Formula & Space group & System & Functional & Remark & Result \\
\hline
C at the Ru/TiN coincidence phase boundary, (0001) plane of Ru against the Ti-terminated (111) plane of TiN & - & one solute per 1.01 nm² of interface, lattice-matched at 16:13 surface cells with a 13.9° twist, mismatch strain of 0.3% and 0.3% taken up by TiN & RPBE & the same calculation in r2SCAN missed its lab check; an idealized interface, with no sites tried inside the TiN; the conductor would break within itself first & change in ideal work of separation per segregant atom, Rice-Wang thermodynamic model, segregant on the TiN fracture surface (negative if embrittling) 0.27 eV \\
TiSi & Pnma & randomly placed Ti atoms on Si sites, 6.2 per 100 lattice sites, or 12% of the Si sites, atoms at rest, averaged over directions & r2SCAN + Kubo-Greenwood on PBEsol geometries & not checked against measurements; may be somewhat high, as the method gives the perfect crystal a resistivity too; the host has few or slow carriers, so it may be off severalfold; run without spin, though such a defect may be magnetic & residual (zero-temperature) resistivity 169 uOhm cm; residual electrical resistivity normalized by defect concentration 27 μΩ cm per % of sites \\
Sb substituting for Sn in free-standing monolayer 1T-SnSe2 & - & - & r2SCAN+rVV10 + SOC & such values missed their lab check & (0/1+) thermodynamic transition level above the valence band edge 0.37 eV; (0/1+) thermodynamic transition level below the conduction band edge 0.71 eV; position of the +1/0 defect transition level relative to E_vac -5.93 eV; (1-/0) thermodynamic transition level above the valence band edge 0.94 eV; (1-/0) thermodynamic transition level below the conduction band edge 0.13 eV; position of the 0/-1 defect transition level relative to E_vac -5.35 eV \\
gas-phase ion-pair formation e⁻ + (SiH2O)3 → H5O3Si3⁺ (SMILES O1[SiH]O[SiH2]O[SiH2]1) + H⁻ + e⁻ & - & parent molecule: cyclotrisiloxane & ωB97M-V//ωB97X-D3(BJ) & not checked against measurements & thermochemical reaction threshold ΔE(0 K) 9.90 eV \\
surface reaction CH2C(C)CH2(a) → CH2CCH2(a) + C(a) over Al-terminated CuAl2(001) (θ phase) & - & - & harmonic transition-state theory on r2SCAN+rVV10//rev-vdW-DF2 & the same calculation in rev-vdW-DF2 missed its lab check on barriers; the saddle has no imaginary mode on a rigid slab; a much lower path may exist & log₁₀(k_−1/s⁻¹), reverse step, per site with θ = 1 for each reacting adsorbate, T = 300 °C 1.2 \\
amorphous In-Ga-Zn-O (In:Ga:Zn = 10:1:1) & - & In atom (bonded to 6 O at 2.07 to 2.63 Å), quenched sample no. 3, free of defects & r²SCAN & such values missed their lab check, which had only other elements; a learned potential made the glass; the sign means little, as η is near 1 & C_Q (e²qQ/h) of ¹¹⁵In -258 MHz; electric-field-gradient (EFG) asymmetry η 0.97 \\
InGaZnO4 & P2/m & vacancy of Ga next to a vacancy of O, Ga and Zn ordered in rows, charge 0, spin 1/2, on the O site with 2 Ga and 2 Zn at a mean 1.99 Å, about C1 symmetry, nucleus: Zn with 4 O at 1.91 to 2.00 Å, 2.34 Å from the atom with the most spin & HSE & the isotropic part lacks core polarization & principal component of A(⁶⁷Zn) with the smallest absolute value -18.2 MHz; middle ⁶⁷Zn A-tensor principal value (ordered by magnitude) -26.2 MHz; principal component of A(⁶⁷Zn) with the largest absolute value -27.5 MHz \\
Si0.5Ge0.5(100)-(2×1) with one H per dimer atom, after substituting I for 6.5 H per nm² & - & removal of one surface atom as SiI(g), in-plane supercell area: 1.23 nm2 & RPBE//r2SCAN+rVV10 & not checked against measurements; an upper bound; one random arrangement of the alloy & E_removal (easiest site found, any ligands from the surface) 3.48 eV \\
breaking of the Ge-O bond in a cluster model of SiGe oxide, Ge(OH)3-OSiH3, on reaction with NH3 in the aqueous phase & - & microsolvated by 3 extra waters, 1 mol/L etchant, associative route & ωB97M-V/SMD//B3LYP-D4 & this method missed its lab check & Gibbs energy of activation at 25 °C taken as the largest increase from the reactants or any preceding minimum 66.0 kJ/mol; log10 of the Eyring rate constant per bond (s⁻¹) at 25 °C and 1 M etchant 1.2; log_10 of the per-bond second-order Eyring rate constant (M⁻¹ s⁻¹) at 25 °C in the dilute limit 1.2 \\
H loss from Ta(NH3)Cl* to give Ta(NH2)Cl* and H* on the N-terminated (10-11) facet of epsilon-TaN & - & - & harmonic transition-state theory on r2SCAN+rVV10//rev-vdW-DF2 & the same calculation in rev-vdW-DF2 missed its lab check on barriers & log10 k_fwd (s⁻¹) at 200 °C 7.6; log10 k_fwd (s⁻¹) at 300 °C 8.3; log10 k_fwd (s⁻¹) at 400 °C 8.9; log₁₀(k_−1/s⁻¹), reverse step, per site with θ = 1 for each reacting adsorbate, T = 300 °C -6.1 \\
the fcc Ir(111) / about 10 Å of melt-quenched W2C / fcc Ir(111) junction & - & the lowest in energy of 3 small samples, listed from the bottom up, close-packed rows parallel, the two leads aligned & r²SCAN & a learned potential made the glass & q_Bader(W), interlayer average 0.85 e; q_Bader(C), interlayer average -1.39 e \\
amorphous In-Ga-Zn-O (In:Ga:Zn = 3:1:1) & - & O atom (bonded to 1 In, 2 Ga and 1 Zn; 3.69 Å from the defect) at interstitial H (charge +1; as a hydroxyl; nearest metals Ga at 2.6 Å, In at 2.6 Å, In at 2.6 Å, In at 3.0 Å and Zn at 3.2 Å) & LAK on r2SCAN geometries & such values missed their lab check; a learned potential made the glass & oxygen-17 quadrupolar coupling C_Q -2.47 MHz \\